{"compound": "ordered SnS1.25Te0.5Se0.25", "system": "sheet, biaxial strain ε∥ = +1%", "method": "LDA", "calculated bandgap energy [eV]": 0.00}
{"compound": "Pb2OF5", "space_group": "C2/m", "method": "HSE06@PBE", "calculated bandgap energy [eV]": 1.75}